Computed values

[PBE0-D3(BJ)//ωB97X-D3(BJ)] gaseous VO(OiPr), name: isopropoxooxovanadium (remark: not checked against measurements): vertical ionization energy = 8.24 eV, adiabatic ionization energy = 7.52 eV, vertical electron affinity = 1.23 eV, adiabatic electron affinity = 1.38 eV, anion vertical detachment energy = 1.49 eV
[r²SCAN] nickel monoaluminide (NiAl) [Pm-3m], vacancy-mediated migration of Mg, on Ni's site, paired with a vacancy of Ni: magnetic moment of Mg (at the transition state) = 0.0 μB, relaxation volume (at the transition state) = 12.4 Å³, shortest Mg-Al distance (at the transition state) = 2.59 Å, shortest Mg-Ni distance (at the transition state) = 2.80 Å
[DD-PBE0 on HSE06 geometries] α-quartz SiO2 [P3221], B on Si's site next to F on O's site, charge -1, spin 1/2, about C1 symmetry, nucleus: O with 2 Si at 1.59 to 1.65 Å, 1.65 Å from the atom with the most spin (remark: this charge is never the stable one): isotropic ¹⁷O hyperfine coupling a = -126 MHz, axial ¹⁷O hyperfine coupling b (A∥ = a + 2b) = -12.0 MHz, quadrupole coupling eQVzz/h of ¹⁷O = -5.26 MHz, net spin on the atom (in its Voronoi cell) = 0.088 electrons
[r2SCAN + Boltzmann transport with a constant mean free path] Ca3Ni4Ga4 [I-43m], r2SCAN structure (remark: this method missed its lab check; the bands' parts of the mean Hall coefficient nearly cancel, so unequal scattering could change even its sign): apparent carrier density from the size of the mean Hall coefficient at 295 K = 1.71 ×10²² cm⁻³, Hall mobility at 295 K per nm of mean free path = 1.58 cm²/(V s)
[B2GP-PLYP-D3(BJ)//ωB97X-D3(BJ)] electron-impact ion-pair formation from gas-phase Mn(OH)₂ yielding Mn(OH)⁺ and OH⁻ (remark: not checked against measurements): thermochemical threshold energy at 0 K = 10.07 eV
[PBE0-D3(BJ)] gaseous P(iPr)3: shortest P-C distance (centre to ligand) = 1.865 Å, longest P-C distance (centre to ligand) = 1.876 Å, intrinsic atomic orbital charge on the central P = 0.47 e, Bader charge on the central P = 1.39 e
[optB88-vdW//r2SCAN+rVV10] bare Ru(0001), reaction Hf(NEtMe)4 → C12H31HfN4* + H* (by C-H scission; Hf(NEtMe)4 = tetrakis(ethylmethylamido)hafnium) at a full inhibitor layer of aniline (bound by aniline → C6H6N* + ½ H2; 1.9 per nm²), 1.57 nm² cell (remark: not checked against measurements): transition-state energy (relative to the separated reactants) = -0.34 eV, activation barrier (from the adsorbed state) = 1.02 eV, shift of the transition-state energy by the inhibitor (inhibited less uninhibited surface, each at its best site) = 2.28 eV, reaction energy (from the separated reactants to the adsorbed products) = -0.83 eV
[RPBE//rev-vdW-DF2] HCO(a) → CH(a) + O(a) on the Si-terminated (111) face of CoSi₂: activation barrier from the adsorbed reactant = 1.08 eV
[PBEsol on r2SCAN geometries] tantalum phosphide (TaP) [I4₁md], glide by [1-10] on the (112) slip plane, between atomic planes 1.81 Å apart (remark: not checked against measurements): unstable stacking fault energy (relaxed only along the normal) = 3090 mJ/m²
[r2SCAN on HSE06 geometries] beta-silicon nitride [P6₃/m], Mg-vacancy pair (Mg_Si–V_N), charge 0, spin 1/2, on the N site with 3 Si at a mean 1.73 Å, about Cs symmetry, nucleus: Si with 3 N at 1.69 Å, with the most spin (remark: this charge is never the stable one; the isotropic part lacks core polarization): isotropic ²⁹Si hyperfine coupling a = -169 MHz, axial ²⁹Si hyperfine coupling b (A∥ = a + 2b) = -20.6 MHz
[a mean-field microkinetic model on rev-vdW-DF2 (worse than guessing on published processes)] thermal ALD cycle Mo(CO)₆ / purge / HCHO / purge for Mo on Mo(110), doses: 10 Pa for 2 s then 100 Pa for 10 s, with 5 s purges (remark: this model missed its lab check; the model has no sink for the precursor's carbon, so any that stays limits growth; saturation is unsure, as dense layers rebuild the surface; no growth of Mo, with solid C favoured; that may be false, as this functional puts deposition too far uphill; the precursor alone deposits more if its residues can form a compound): net Mo growth per cycle (300 °C) = 0.024 atoms/nm²
[scalar-relativistic r2SCAN] neutral Na atom interacting with a neutral Ti atom in vacuum, lowest electronic state found, spin-unrestricted: net number of unpaired spins (2.6 Å apart) = 3
[r²SCAN] amorphous In-Ga-Zn-O (In:Ga:Zn = 2:1:1), O atom (bonded to 4 In at 2.13 to 2.40 Å), defect-free, quenched sample 7 (remark: such values missed their lab check; a learned potential made the glass): quadrupole coupling C_Q of ¹⁷O = 1.16 MHz, field-gradient asymmetry η = 0.60
[harmonic transition-state theory on rev-vdW-DF2] the reaction AlH(CH3)2* + TaBr5* → AlH(CH3)2Br* + TaBr4* on Al-terminated Al3Ta(110) (remark: this method missed its lab check on barriers; further bonds break past the saddle): log10 of the forward rate constant in s⁻¹ (200 °C, per site at unit coverages) = 9.9, log10 of the forward rate constant in s⁻¹ (300 °C, per site at unit coverages) = 10.4, log10 of the forward rate constant in s⁻¹ (400 °C, per site at unit coverages) = 10.7, log10 of the backward rate constant in s⁻¹ (300 °C, per site at unit coverages) = 1.1
[transition-state theory on optB88-vdW//r2SCAN+rVV10] bare Cu(111), reaction [C5H9O2]* + Hf(NMe2)4 → NMe2* + [C5H9O2]Hf(NMe2)3* (Hf(NMe2)4 = tetrakis(dimethylamido)hafnium) at a full inhibitor layer of pivalic acid (bound by tBuCOOH → C5H9O2* + ½ H2; 3.4 per nm²), 1.48 nm² cell, gas at 10 Pa (remark: not checked against measurements; from a constrained structure, not a true saddle; with estimated vibrations): log10 of the rate constant of the reaction from the adsorbed state in s⁻¹ (250 °C) = -11.9
[r2SCAN + T-matrix and Boltzmann transport] 3C-silicon carbide [F-43m], Ca replacing Si (Ca_Si), charge -1, 1 unpaired electron, no free-carrier scattering (remark: this method missed its lab check on dopants that give free carriers; the defect's scattering is probably a little low; leaves out scattering by the defect's spin or reorientation; may not be converged in the phonon mesh; rough, as it's largely extrapolated to long waves): lattice thermal conductivity at 300 K (1e21 defects/cm³) = 88.1 W/(m K)
[r2SCAN+rVV10] HNEt2 adsorbed on amorphous Al2O3 with 7.2 OH per nm², coverage 0.90 per nm², intact (remark: not checked against measurements; one small patch, and a learned potential made the glass; the surface is metastable, as it has a lower form): adsorption energy (negative if bound) = -1.46 eV
[rev-vdW-DF2//r2SCAN+rVV10] otherwise uncovered Si(001)-2×1 surface, one Ge atom buried just below the reacting site, reaction SiH3* → SiH2* + H* (decomposition of an adsorbed fragment; the group's H moves to a surface Si atom that is three or more bonds from its site, and its Si atom bonds to a surface Si atom that is bonded to its site) at the two atoms of one dimer (Si-SiH3 and Si-H), 2.36 nm² cell (remark: r2SCAN+rVV10 missed its lab check on barriers; a bare dimer is flat rather than buckled in some state; a spin crossing wasn't calculated; a structure isn't fully relaxed; the product isn't quite the equation's): reverse barrier (from an intermediate) = 0.31 eV
[r²SCAN] amorphous InGaZnO₄ quenched at 3 K/ps, O atom (of a hydroxyl; neighbours Zn at 1.97 Å (which has 4 O), In at 2.12 Å (6 O); H at 0.971 Å; 0.97 Å from the defect) at interstitial H (charge +1; as a hydroxyl; nearest metals Zn at 2.4 Å, In at 2.7 Å, Zn at 2.9 Å, Ga at 3.0 Å and Zn at 3.0 Å) (remark: such values missed their lab check; a learned potential made the glass; includes a lasting rearrangement of the glass; the sign means little, as η is near 1): quadrupole coupling C_Q of ¹⁷O = 6.64 MHz, field-gradient asymmetry η = 0.88
[rev-vdW-DF2] cyclo[CH(SiI₃)CHCHCHCH] adsorbed on the mixed Ru/Si-terminated (110) surface of CsCl-type RuSi: zero-point energy change on adsorption = 0.02 eV, net Bader charge on the adsorbate = -0.27 e, work function change on adsorption (one adsorbate per 0.97 nm²) = -0.42 eV, highest harmonic wavenumber of the adsorbate = 3103 cm-1
[r2SCAN+rVV10] amorphous-phase Hf₂Si₂O₅N₂, reaction Hf-N + NH3 → Hf-NH2 + H-N of one molecule with one Hf-N bond, at one 2.33 Å bond picked as typical, with the attacked Hf bonded to 6 O and 1 N, and the leaving N to 1 Si and 3 Hf at angles of 90°, 101° and 114° to the bond (remark: this method missed its lab check on reaction energies; a learned potential made the glass; other bonds change too; the search is unsure in glasses with a metal; includes a lasting rearrangement of the glass): free energy of reaction (each gas at 1 bar, 25 °C) = 0.80 eV, free energy of reaction (each gas at 1 bar, 400 °C) = 1.47 eV, free energy of reaction (each gas at 1 bar, 900 °C) = 2.33 eV
[HSE06-D3(BJ)//r2SCAN+rVV10] clean rutile SnO₂(110) surface, reaction Sn* + H(Me2amd)(g) → Sn(Me2amd)* + H* (on O) (Me2amd = N,N'-dimethylacetamidinate) at a top Sn atom (originally bonded to 5 O), 1.29 nm² cell (remark: not checked against measurements; sensitive to the slab's thickness): reaction energy of the ligand's uptake = -3.46 eV
[r²SCAN] hafnium oxide (HfO₂) [Pca2₁], F-vacancy pair (F_O–V_Hf), in its lowest form at each charge (remark: not checked against measurements): lowest principal value of the elastic dipole (positive if it expands the crystal) (charge -1, Fermi level at the valence band top) = -2.2 eV, middle principal value of the elastic dipole (positive if it expands the crystal) (charge -1, Fermi level at the valence band top) = 7.2 eV, highest principal value of the elastic dipole (positive if it expands the crystal) (charge -1, Fermi level at the valence band top) = 14.3 eV
[PBE0-D3(BJ)//ωB97X-D3(BJ)] dissociative electron attachment to gas-phase BCl₂(OSiH₃) yielding Cl⁻ and BCl(OSiH₃) (remark: not checked against measurements): thermochemical threshold energy at 0 K = 1.54 eV